According to HSE06 hybrid DFT, VF3 in Pm-3m (magnetic ordering: 90° spiral) has a maximum site-projected spin moment of 1.535 Bohr magnetons. At the mBEEF level, wurtzite-derived Mg2PN3 ((100)-plane biaxial strain: +1.2%) shows an electron effective mass m* of 0.39 m_0. According to GGA-PBEsol, Ni5Co2Mn5 in C2/m (remark: doubtful) has a magnetic moment of 1.01 μB/atom. According to r2SCAN+rVV10, Ni3C in P6322 ((10-10)-plane biaxial strain: +2.25%) has an electronic density of states near the Fermi level (within about 0.2 eV) of 0.619 states/eV per atom. According to GGA-PBEsol, Mn2Mo3Pt2Ni3 in P4/mmm (-2% biaxial strain in the (110) plane) has a relative change in the (110) interplanar spacing of 2.288 %. According to optPBE-vdW, AlRh3Pt in Imm2 has an electronic density of states near the Fermi level (within about 0.2 eV) of 1.044 states/eV per atom. At the PBEsol+D3(BJ) level, C4H15B11Br6Sn in P-1 (remark: doubtful: it includes the strain energy of another functional's geometry) shows a ΔH_f of -0.30 eV per atom. At the DFT-LDA level, Cd4MgS2Se3 in R3m shows a calculated E_g of 0.75 eV.